First-principles data

Calculations on the (010) surface of Sr2ZnPBi (P21/m) (6.7 Å film) with HISS+SOC (remark: doubtful: it includes the strain energy of another functional's geometry) yield a surface energy of 0.76 J/m2.

With PET-OMat-S (machine-learned potential), we obtain for the (110) face of Sc4TiAs5 (scandium titanium arsenide) (I4/m, tetragonal) (film 11.9 angstroms in thickness) a surface energy of 1.02 J/m2.

Calculations on the (010) face of Sc2GaTe (scandium gallium telluride) (Cmcm, orthorhombic) (film 11.0 angstroms in thickness) with PBEsol yield a surface energy of 0.28 J/m2.

Calculations on the (010) face of Cs4RhO4 (cesium rhodium oxide) (C2/m, monoclinic) (film 13.2 angstroms in thickness) with HISS (remark: doubtful: it includes the strain energy of another functional's geometry) yield a surface energy of 0.43 J/m2.

With r2SCAN+SOC, we obtain for the (100) face of GaAl4PSb4 (Imm2, orthorhombic) (film 6.4 angstroms in thickness) (remark: doubtful: it includes the strain energy of another functional's geometry) a surface energy of 0.68 J/m2.

Calculations on the (010) face of Y6BSe3S2 (C2/m, monoclinic) (film 17.6 angstroms in thickness) with rev-vdW-DF2 (remark: doubtful: it includes the strain energy of another functional's geometry) yield a surface energy of 1.10 J/m2.

With PBEsol, we obtain for the (10-10) face of Ir2B3 (iridium boride) (P6_3/mmc, hexagonal) (film 5.4 angstroms in thickness) a surface energy of 1.87 J/m2.

With PET-OMat-S (machine-learned potential), we obtain for the (010) face of Sc2MnFeCGe2 (Cm, monoclinic) (film 7.3 angstroms in thickness) a surface energy of 1.85 J/m2.

With r2SCAN, we obtain for the (010) face of K2HSBr (P2_1/m, monoclinic) (film 12.0 angstroms in thickness) a surface energy of 0.25 J/m2.

Calculations on the (11-20) surface of BaRuPtO6 (P312) (5.3 Å film) with MACE-MPA-0 (machine-learned potential) yield a surface energy of 0.62 J/m2.

Calculations on the (11-20) face of U-Au-Sn compound UAuSn (P6_3/mmc, hexagonal) (film 7.5 angstroms in thickness) with LDA (remark: doubtful: it includes the strain energy of another functional's geometry) yield a surface energy of 1.19 J/m2.

With HSE06, we obtain for the (11-20) face of UBi2O6 (uranium bismuth oxide) (P-3m1, trigonal) (film 7.7 angstroms in thickness) a surface energy of 0.34 J/m2.

Calculations on the (110) face of RhNi3Si2 (rhodium nickel silicide) (Pmc2_1, orthorhombic) (film 9.6 angstroms in thickness) with HSE06 (remark: doubtful: it includes the strain energy of another functional's geometry) yield a surface energy of 2.60 J/m2.

With PBEsol, we obtain for the (010) face of BiMnSe3 (bismuth manganese selenide) (P2_1/m, monoclinic) (film 7.3 angstroms in thickness) a surface energy of 0.39 J/m2.

Calculations on the (110) face of Ru-Rh-Pt compound Ru4RhPt3 (P4mm, tetragonal) (film 9.5 angstroms in thickness) with HSE06 (remark: doubtful: it includes the strain energy of another functional's geometry) yield a surface energy of 2.80 J/m2.

With PBEsol, we obtain for the (10-10) face of Rb2LiCrI6 (rubidium lithium chromium iodide) (P-3m1, trigonal) (film 6.8 angstroms in thickness) a surface energy of 0.07 J/m2.

With BEEF-vdW, we obtain for the (11-20) face of Ba-Zn compound BaZn (P6_3/mmc, hexagonal) (film 11.5 angstroms in thickness) (remark: doubtful: it includes the strain energy of another functional's geometry) a surface energy of 0.46 J/m2.

Calculations on the (010) surface of SrPt2InSb (P21/m) (6.8 Å film) with PET-OMat-S (machine-learned potential) yield a surface energy of 0.69 J/m2.

With MACE-MPA-0 (machine-learned potential), we obtain for the (100) face of Ca-Rh-Bi compound CaRhBi2 (P4/nmm, tetragonal) (film 6.8 angstroms in thickness) a surface energy of 0.50 J/m2.

With PBEsol, we obtain for the (010) face of ZrPd2Si2 (zirconium palladium silicide) (Cmc2_1, orthorhombic) (film 5.6 angstroms in thickness) a surface energy of 2.06 J/m2.

Calculations on the (110) face of Hf-Pd-Zn compound HfPdZn2 (F-43m, cubic) (film 4.4 angstroms in thickness) with SevenNet-0 (machine-learned potential) yield a surface energy of 1.23 J/m2.

With r2SCAN, we obtain for the (10-10) face of PdAuSb2 (palladium gold antimonide) (P-3m1, trigonal) (film 14.7 angstroms in thickness) a surface energy of 0.56 J/m2.

Calculations on the (100) face of Sc-Zr-Al compound ScZrAl (I4mm, tetragonal) (film 11.0 angstroms in thickness) with HISS (remark: doubtful: it includes the strain energy of another functional's geometry) yield a surface energy of 1.85 J/m2.

With PET-OMat-S (machine-learned potential), we obtain for the (100) face of Pd4Te (palladium telluride) (Fdd2, orthorhombic) (film 9.6 angstroms in thickness) a surface energy of 0.83 J/m2.